{"compound": "TiHf2TaO8", "space_group": "No. 21", "method": "HSEsol", "remark": "not the ground state", "magnetic moment [μB/atom]": 0.08}
{"compound": "LuMn6Se8", "space_group": "No. 225", "method": "PBEsol+SOC", "remark": "not the ground state", "magnetic moment [μB/atom]": 1.69}